DFT results

SrHOI (space group C2/m), substitutional rubidium on the strontium site, 1/8 substitution by PBEsol+D3(BJ) (remark: doubtful) -> cell spin magnetic moment 0.169 μB, highest spin moment of any atom 0.043 μB
In₆AlP₇ (space group R3m), neutral phosphorus-site vacancy (site 5 of 7), periodic cell with 42 atoms by r2SCAN+D3(BJ) (remark: doubtful: the moment doesn't fit the electron count, so bands are partly filled on this k-mesh) -> cell spin magnetic moment 0.875 μB, highest spin moment of any atom 0.148 μB
cadmium germanium phosphide chalcopyrite, substitutional tantalum on the germanium site, 1/8 substitution by DFT (LDA) -> cell spin magnetic moment 0.916 μB, highest spin moment of any atom 0.388 μB
MgCd₄Hg₃S₈ (space group P3m1), neutral cadmium-site vacancy (site 4 of 4), periodic cell with 48 atoms by DFT-PBEsol (remark: doubtful: the moment doesn't fit the electron count, so bands are partly filled on this k-mesh) -> cell spin magnetic moment 0.928 μB, highest spin moment of any atom 0.156 μB
RaIn₂P₂ (space group P6₃/mmc), substitutional cadmium on the indium site, 1/12 substitution by DFT-r2SCAN (remark: doubtful: the moment doesn't fit the electron count, so bands are partly filled on this k-mesh) -> cell spin magnetic moment 0.782 μB, highest spin moment of any atom 0.071 μB
Li₃HTeO₄ (space group P2₁/m), neutral tellurium-site vacancy, periodic cell with 36 atoms by rVV10 -> cell spin magnetic moment 2 μB, highest spin moment of any atom 0.775 μB
ScCrS₃ (space group R3̄), neutral scandium-site vacancy, periodic cell with 30 atoms by DFT-r2SCAN -> cell spin magnetic moment 15 μB, highest spin moment of any atom 2.873 μB
orthorhombic strontium hafnate (space group Pnma), substitutional vanadium on the strontium site, 1/8 substitution by LDA+U -> cell spin magnetic moment 3 μB, highest spin moment of any atom 2.677 μB
stannite Cu₂ZnGeTe₄, substitutional niobium on the copper site, 1/8 substitution by DFT (LDA) (remark: doubtful: the moment doesn't fit the electron count, so bands are partly filled on this k-mesh) -> cell spin magnetic moment 0.572 μB, highest spin moment of any atom 0.324 μB
In₃Al₃N₅P (space group Cm), neutral nitrogen-site vacancy (site 1 of 5), periodic cell with 36 atoms by TPSSh (remark: doubtful) -> cell spin magnetic moment 0.000 μB, highest spin moment of any atom 0.000 μB
HfCrFeAl (space group F-43m), neutral B interstitial, 32-atom cell by DFT-r2SCAN (remark: doubtful) -> cell spin magnetic moment 25 μB, highest spin moment of any atom 3.226 μB
Ta₂NbVN₄ (space group P6̄m2), substitutional manganese on the vanadium site, 1/4 substitution by DFT-r2SCAN (remark: doubtful: the moment doesn't fit the electron count, so bands are partly filled on this k-mesh) -> cell spin magnetic moment 1.265 μB, highest spin moment of any atom 3.603 μB
Mg3VO4 (space group Pm-3m), Cr substituting for V, 1 in 4 by PBEsol+SOC -> cell spin magnetic moment 0.997 μB, highest spin moment of any atom 3.413 μB, maximum on-site orbital magnetic moment (absolute value) 0.036 μB
La₆OsI₁₀ (space group P1̄), neutral antisite osmium on the iodine sublattice (site 4 of 5), periodic cell with 34 atoms by DFT-r2SCAN -> cell spin magnetic moment 1 μB, highest spin moment of any atom 0.076 μB
β-magnesium orthosilicate, substitutional boron on the silicon site, 1/4 substitution by r2SCAN-L -> cell spin magnetic moment 1 μB, highest spin moment of any atom 0.555 μB
chalcopyrite CuInS2 (space group I-42d), Te substituting for In, 1 in 8 by DFT-r2SCAN (remark: doubtful) -> cell spin magnetic moment 0.333 μB, highest spin moment of any atom 0.072 μB
InAlPSb (space group R3m), neutral phosphorus-site vacancy (next to 3 Al and 1 In), periodic cell with 32 atoms by SOGGA (remark: doubtful) -> cell spin magnetic moment 0.429 μB, highest spin moment of any atom 0.057 μB
manganese(II) selenide (space group Pmm2), substitutional silver on the manganese site (7-fold site), 1/12 substitution by optPBE-vdW (remark: doubtful: the moment doesn't fit the electron count, so bands are partly filled on this k-mesh) -> cell spin magnetic moment 4.403 μB, highest spin moment of any atom 4.020 μB
K2Na3AuO4 (space group C2/m), neutral K interstitial, 30-atom cell by DFT-PBEsol -> cell spin magnetic moment 0.973 μB, highest spin moment of any atom 0.368 μB
hexagonal LaH3O3 (space group P63/m), neutral La vacancy, 28-atom cell by DFT-r2SCAN -> cell spin magnetic moment 3 μB, highest spin moment of any atom 0.187 μB
K2NiF4-type Ba₂ZrO₄, substitutional tantalum on the zirconium site, 1/5 substitution by DFT-HSE06 (remark: doubtful) -> cell spin magnetic moment 0.500 μB, highest spin moment of any atom 0.178 μB
zinc-blende magnesium selenide, substitutional bismuth on the selenium site, 1/27 substitution by WC -> cell spin magnetic moment 1 μB, highest spin moment of any atom 0.533 μB
digallium pentatelluride (space group I4/m), substitutional vanadium on the tellurium site (3-fold site), 1/20 substitution by DFT-PBEsol (remark: doubtful: the moment doesn't fit the electron count, so bands are partly filled on this k-mesh) -> cell spin magnetic moment 1.169 μB, highest spin moment of any atom 1.603 μB
MgPbSSe (space group P6̄m2), neutral antisite lead on the selenium sublattice, periodic cell with 32 atoms by rVV10 (remark: doubtful) -> cell spin magnetic moment 0.105 μB, highest spin moment of any atom 0.030 μB